{"compound": "F-terminated m-ZrO2(-111) (18.0 F nm⁻²)", "system": "ligand transfer F* + SiHCl(CH3)2 → H* + SiFCl(CH3)2, which hands H to a top Zr atom (originally bonded to 5 F and 3 O), simulation cell with a 1.33 nm² cross-section parallel to the surface", "method": "rev-vdW-DF2//r2SCAN+rVV10", "remark": "not checked against measurements; the product has a lower form; the starting site has a lower form; the surface is metastable, as it has a lower form", "reaction energy ΔE = E(separated products) − E(separated reactants) [eV]": 0.79, "desorption energy of the volatile product [eV]": 0.53}
{"compound": "surface Ni(CH2CHCH2)2 splitting into Ni(CH2CHCH2) and CH2CHCH2, all adsorbed, on Ni/Si-terminated NiSi(111) precovered with 5.2 I per nm²", "system": "1.16 nm² of surface per periodic cell", "method": "harmonic transition-state theory on r2SCAN+rVV10//rev-vdW-DF2", "remark": "the same calculation in rev-vdW-DF2 missed its lab check on clean surfaces' barriers; the layer rearranges into a higher form than its reference, and a lower one may exist; the saddle has no imaginary mode on a rigid slab; the surface itself rearranges; may be too fast, as any rise to the separated fragments isn't counted", "log10(kf/s⁻¹) at 200 °C": 10.3, "log10(kf/s⁻¹) at 300 °C": 10.8, "log10(kf/s⁻¹) at 400 °C": 11.1}
{"compound": "[Ce(C3H6NO2)(H2O)7]2+ cation in aqueous media", "system": "capped square antiprismatic, doublet, ligand bound by 1 amine N and 1 carboxyl O; ligand, in any protonation state: L-alaninate", "method": "ωB97M-V/SMD//B3LYP-D4 with no outer waters", "HOMO energy level (E_HOMO) [eV]": -8.904, "LUMO eigenvalue (state may have diffuse character) [eV]": 0.278, "continuum solvation energy [kJ mol⁻¹]": -985.9, "dipole moment about the center of mass [D]": 19.14}
{"compound": "the reaction SiH3Cl* → SiH3* + Cl* on Ru/Si-terminated CsCl-type RuSi(110) precovered with 3.1 PF3 per nm²", "system": "0.97 nm² cell", "method": "harmonic transition-state theory on RPBE//rev-vdW-DF2", "remark": "the barrier may be too high, as the path starts above the reactants' lowest state", "log₁₀(k_−1/s⁻¹), reverse step, per site with θ = 1 for each reacting adsorbate, T = 300 °C": 7.8, "log₁₀ of the reaction probability per gas-surface collision at 300 °C, without blocking by the layer": -9.8}
{"compound": "reaction AlH2(iPr-amd)* → AlH2* + iPr-amd* on Co(0001)", "system": "iPr-amd: N,N'-diisopropylacetamidinate", "method": "harmonic transition-state theory on RPBE//rev-vdW-DF2", "remark": "only an estimate, as no saddle converged; a reactant or product has no intact minimum; further bonds break past the saddle", "log10(kf/s⁻¹) at 200 °C": -12.0, "log10(kf/s⁻¹) at 300 °C": -7.9, "log10(kf/s⁻¹) at 400 °C": -5.0, "log10 of the probability of reaction per surface impingement from the gas at 300 °C": -26.9}
{"compound": "C2/m β-Ga2O3 with 4.17% Mn-for-Ga substitution (1.6×10²¹ dopants per cm³)", "system": "charge-neutral periodic doping, site bonded to 6 oxygen atoms, cell fixed to the undoped r2SCAN lattice, dopant site symmetry m, no spin-orbit interaction", "method": "DFT (r2SCAN)", "remark": "not checked against measurements; another form is close in energy, and other methods may prefer it", "doping-induced valence band edge shift (aligned at the host cores) [eV]": 0.002, "fraction of spectral weight preserved at the valence band edge [%]": 97, "projection of the VBM state onto Mn [%]": 4.5, "valence band edge spin splitting (minority minus majority) [eV]": 0.022, "CBM energy of the doped crystal relative to the pristine CBM, after alignment at the host cores [eV]": 0.107, "spectral weight retained by the conduction band edge [%]": 97}
{"compound": "H interstitial in amorphous In-Sn-Zn-O (In:Sn:Zn = 3:1:2)", "system": "independent structural model 2 with 145 atoms", "method": "HSE06 (relaxed in HSE06) + transition-state theory with r2SCAN prefactors", "remark": "a learned potential made the glass; the activation energy is too high, to judge by measurements on In-Ga-Zn oxides", "activation energy of the defect's diffusivity at charge +1, 100 to 400 °C [eV]": 0.96, "log10 of the Arrhenius prefactor of the diffusivity in cm²/s for charge +1 between 100 and 400 °C": -2.2}
{"compound": "amorphous In-Zn oxide (In:Zn = 1:2)", "system": "O atom (bonded to 2 In and 2 Zn; 2.60 Å from the defect) at an O vacancy holding two H (charge 0; as two H on metals; the missing O was bonded to 1 In and 3 Zn; nearest metals Zn at 1.8 Å, In at 1.8 Å, Zn at 2.2 Å, Zn at 2.7 Å and In at 3.2 Å)", "method": "DFT (r2SCAN)", "remark": "not checked against measurements; a learned potential made the glass; with the core hole its sign may differ", "initial-state chemical shift of the O 1s binding energy from its mean in the defect-free film [eV]": -0.28, "O 1s binding energy shift in the initial-state approximation, relative to the same atom without the defect [eV]": -0.20}
{"compound": "elementary step cyclo[CCH(O)CH2CH2CHCHCH2CH2]* + O* -> cyclo[CCH(O)CH2CH2CCHCH2CH2]* + OH* on the Rh(100) surface", "method": "r2SCAN+rVV10//rev-vdW-DF2", "remark": "not checked against measurements", "reaction energy at infinite separation of the adsorbed species [eV]": -0.33}
{"compound": "α-cristobalite SiO2(101) at 4.9 NH2/nm²", "system": "etch step (*O)2SiF2 + H2O(g) → (*O)SiF2(OH) + *OH (H2O breaking the Si-O back bond; once the site has reacted with 1 HF), computational cell spanning 1.63 nm² in the surface plane", "method": "r2SCAN+rVV10", "remark": "the surface is metastable, as it has a lower form", "zero-point energy correction to the barrier relative to the adsorbed reactant [eV]": -0.07, "vibrational zero-point correction to the saddle-point energy relative to the infinitely separated reactants [eV]": 0.01, "ΔE_ZPE of adsorption into the pre-reaction state [eV]": 0.08, "zero-point term in the energy of reaction, referenced to the separated reactants [eV]": 0.11}
{"compound": "adsorbate-free Ir(111) surface", "system": "ordered monolayer of the carboxylic acid C13H26O2 (R-COOH → RCOO* + ½ H2, R = dodecyl), coverage 3.93 molecules nm⁻², 1 per surface cell", "method": "r2SCAN+rVV10 on rev-vdW-DF2 geometries", "remark": "not checked against measurements", "WF of the uncoated surface [eV]": 5.63}
{"compound": "CH3C(CH2)CH3 on the Al-terminated (10-11) surface of Ni2Al3", "method": "r2SCAN+rVV10//rev-vdW-DF2", "remark": "the same calculation in rev-vdW-DF2 missed its lab check on binding energies", "harmonic-oscillator adsorption free energy at 10 Pa, 200 °C [eV]": -0.25, "harmonic-oscillator adsorption free energy at 10 Pa, 300 °C [eV]": 0.02, "harmonic-oscillator adsorption free energy at 10 Pa, 400 °C [eV]": 0.29}
{"compound": "F-terminated m-HfO2(-111) (18.3 F nm⁻²)", "system": "ligand transfer F* + CH3COOH → CH3COO* + HF, which hands CH3COO to a top Hf atom (originally bonded to 5 F and 3 O), simulation cell with a 1.31 nm² cross-section parallel to the surface", "method": "rev-vdW-DF2//r2SCAN+rVV10", "remark": "not checked against measurements; other bonds change too; the starting site has a lower form; the surface is metastable, as it has a lower form", "ΔE_rxn (separated reactants → adsorbed products, before desorption) [eV]": -0.35}
{"compound": "the gas-phase ligand exchange Zr(CH3)Cl3 + Al(CH3)3 → Zr(CH3)2Cl2 + Al(CH3)2Cl", "method": "ωB97X-D3(BJ)", "Zr–Cl bond distance (reacting bond, first reactant) [Å]": 2.33, "Mayer bond order (MBO) of the reactive Zr–Cl bond in the first reactant": 1.08, "atomic charge of Zr in the first reactant from Hirshfeld population analysis [e]": 0.66, "r(Al-C) for the reacting bond of reactant 2 [Å]": 1.96, "second-reactant Mayer bond order for the Al–C bond that undergoes reaction": 1.05, "q_Hirshfeld(Al) in reactant 2 [e]": 0.59}
{"compound": "the aqueous cleavage of the Si-N bond of SiF3-NHSi(NH2)3 (a cluster model of silicon nitride) by OH⁻", "system": "3 further explicit waters, etchant at 1 mol/L, an alternative to the lowest path found, associative path", "method": "LC-ωPBE-D3(BJ)/SMD//B3LYP-D4", "remark": "this method missed its lab check; ωB97M-V's Si-N barriers are far below those from measured etch rates", "activation free energy at 25 °C (largest rise from the reactants or any earlier minimum) [kJ mol⁻¹]": 61.3}
{"compound": "anatase TiO2", "space_group": "I41/amd", "system": "Cr on Ti's site, net spin 2 μB at charge 0 and 3 μB at charge -1", "method": "DD-r2SCAN", "acceptor ionization energy (0/1−) [eV]": 1.85, "Ec − ε(0/1−) [eV]": 2.12}
{"compound": "CO on the bare Ge(111) (2×2) adatom–rest-atom surface", "system": "molecularly adsorbed at 0.60 per nm²", "method": "r2SCAN+rVV10", "remark": "at best metastable, as a reacted form is lower in r2SCAN+rVV10", "shortest nonbonded distance from C of the adsorbed species to Ge of the substrate surface [Å]": 3.38, "maximum change in C–O bond length upon adsorption [Å]": 0.001}
{"compound": "amorphous In2O3", "system": "H atom (of a hydroxyl; nearest O at 0.988 and 1.83 Å; its O has In at 2.12 Å (which has 5 O), In at 2.19 Å (6 O)) at interstitial H (charge +1; as a hydroxyl; nearest metals In at 2.5 Å, In at 2.6 Å, In at 2.7 Å, In at 2.8 Å and In at 3.0 Å)", "method": "HSE06 on r2SCAN geometries", "remark": "such values missed their lab check, which had only other elements; a learned potential made the glass", "C_Q(²H) [MHz]": 0.225, "EFG tensor asymmetry": 0.04}
{"compound": "cubic ruthenium", "space_group": "Fm-3m, cubic", "system": "under uniaxial compression along [111], all other stress components relaxed", "method": "DFT (r2SCAN)", "ρv² of the softest acoustic phonon as q → 0 (compressive strain ε = 4%) [GPa]": 118.2}
{"compound": "Si0.5Ge0.5(100)-(2×1) with one Cl per dimer atom", "system": "etch step (*GeCl)(*Si)2SiCl + H(g) → (*Si)2SiHCl + *GeCl• (H• breaking the Si-Ge dimer bond, from the Si side), r(Si–Cl) 2.05 Å, r(Si–Si) 2.35 and 2.36 Å, r(Si–Ge) 2.47 Å in the initial state, 1.22 nm² cell", "method": "RPBE//r2SCAN+rVV10", "remark": "not checked against measurements; one random arrangement of the alloy", "energy of reaction, separated reactants to product [eV]": -1.25}
{"compound": "O dangling bond (backed by two Al) with Cl in place of the O near the interface of amorphous Al2O3 on monolayer WSe2", "system": "a-Al2O3 side of interface 1, d = 1.3 Å", "method": "HSE06+D3(BJ)", "remark": "one site in one model; the defect moves or rebonds away from this site; includes a wider rearrangement of the stack; not checked against measurements", "passivation reaction energy (negative if exothermic) exchanging atoms with Cl2 molecules and O2 molecules (Fermi level at mid-gap of monolayer WSe2) [eV]": 1.45}
{"compound": "second transition state in the aqueous cleavage of the W-O bond of WO2(OH)-OWO2OH (a cluster model of WO3) by acetic acid", "system": "3 further explicit waters, etchant at 1 mol/L, a path on which the metal first binds the new group; at this point: H transfer", "method": "B3LYP-D4/C-PCM", "absolute value of the imaginary frequency [cm⁻¹]": 306}
{"compound": "vapor-phase exchange reaction of Ta(CH3)3Cl2 with SiH3N(CH3)2 yielding Ta(N(CH3)2)(CH3)3Cl and SiH3Cl", "method": "CCSD(T)//ωB97X-D3(BJ)", "remark": "not checked against measurements", "enthalpy change from reactants to products at 298 K [kJ mol⁻¹]": 14.1}
{"compound": "sublimation Al2(C5H10N)2(Me)4(s) → Al2(C5H10N)2(Me)4(g) (C5H10N has SMILES [NH-]C1CCCC1)", "system": "crystalline molecular solid of P41212 symmetry, 4 formula units per primitive unit cell", "method": "r2SCAN+rVV10//rev-vdW-DF2", "remark": "the same calculation in rev-vdW-DF2 missed its lab check on differences between like compounds", "sublimation energy at 0 K without ZPE [kJ mol⁻¹]": 125.7, "ΔH_sub(298 K) [kJ mol⁻¹]": 122.7}